First-principles data

Crystal & System & Method & Remark & E_a (from the adsorbed state) [eV] & Relative TS energy (separated reactants = 0) [eV] & Reverse barrier from the adsorbed products [eV] \\
\hline
α-cristobalite SiO2 cut along the (101) plane and hydroxylated to 4.9 Q³ Si–OH groups per nm² & etch step (*O)3Ge(OH) + HCl(g) → (*O)3GeCl + H2O(g) (HCl replacing OH; Ge in place of the reacting Si atom), cell area 1.63 nm² & HSE06-D3(BJ)//r²SCAN+rVV10 & r2SCAN+rVV10 missed its lab check on barriers & 0.57 & 0.17 & 0.71 \\